Q: What does ωB97X-D3(BJ) give for the Ti(NH2)2I2 + NH3 → Ti(NH2)3I + HI TS (protolysis, gas phase) (singlet path)?
A: The d(H–I) of the forming bond is 1.72 Å and the MBO(H···I) for the bond being formed is 0.79.

Q: What does ωB97X-D3(BJ) give for the SiH2I2 + (CH3)2NNH2 → SiH2INHN(CH3)2 + HI TS (protolysis, gas phase) (singlet path)?
A: The d(H–I) of the forming bond is 1.81 Å and the MBO(H···I) for the bond being formed is 0.73.